First-principles data

Task: estimate the DFT (r2SCAN) result for CaBaF2 in R-3m.
Answer: energy of formation -3.12 eV/atom

Task: estimate the r2SCAN+rVV10 result for PaOSeI in R3m.
Answer: energy of formation -2.25 eV/atom

Q: What does DFT (r2SCAN) give for Sn2RhMg2 in C2/m?
A: The energy of formation is -0.33 eV/atom.

Task: estimate the DFT (r2SCAN) result for CuBeCr4S8 in F-43m.
Answer: energy of formation -0.98 eV/atom

Q: What does r2SCAN+rVV10 give for La4GeSbSe2 in P2/m?
A: The energy of formation is -1.80 eV/atom.

Q: What does DFT (r2SCAN) give for beta-trimagnesium diarsenide in P-3m1?
A: The energy of formation is -0.76 eV/atom.
In the lab, Mg3As2 (phase not stated) shows a formation enthalpy of -88.8 kcal/mol (298 K).

Task: estimate the DFT (r2SCAN) result for GaAuV in C2/m.
Answer: energy of formation -0.25 eV/atom

Task: estimate the r2SCAN+U result for MnSrF6 in R-3.
Answer: energy of formation -3.23 eV/atom